First-principles data

R3m InGaZnO4 with 6.25% of the O atoms replaced by Br (3.1×10²¹ cm⁻³), Ga and Zn in separate layers, periodic neutral dopants, site beside 1 Ga and 3 Zn, undoped r2SCAN lattice, site symmetry 3m, no SOC by TASK on r²SCAN geometries (remark: not checked against measurements; the structure may be peculiar to so small a cell) => spectral weight kept by the unfolded band (at the Fermi surface) 56 %, share of the band on Br (at the Fermi surface) 0.7 %, share of the band on the replaced atom before doping (at the Fermi surface) 2.4 %
diamond-structure Ge (Fd-3m) in which Mg replaces 1.56% of the atoms (N_Mg = 6.8×10²⁰ cm⁻³), periodic neutral impurities, r2SCAN lattice of the undoped host, spin-orbit coupling neglected, conduction band minimum taken at the L point by r²SCAN (remark: not checked against measurements; the band is ill-defined at some k-points) => spectral weight kept by the unfolded band (at the Fermi surface) 61 %, share of the band on Mg (at the Fermi surface) 2.5 %, share of the band on the replaced atom before doping (at the Fermi surface) 1.6 %